DFT results

[r²SCAN+rVV10] Si(100) 2×1 with both atoms of every dimer bearing one Cl, etch step (*Si)2(*SiCl)SiCl + HCl(g) → (*Si)2SiCl2 + *SiHCl (HCl breaking the Si-Si dimer bond), lateral cell area of 1.18 nm²: Si-Cl separation at the saddle point (bond formed in the reaction) = 3.12 angstrom, Si-H separation at the saddle point (bond formed in the reaction) = 1.75 angstrom, interatomic Cl-H distance in the activated complex (bond cleaved by the reaction) = 1.81 angstrom, Si···Si separation in the transition state, a bond that is broken = 2.93 angstrom, ν_imag of the transition state (lower bound) = 701 1/cm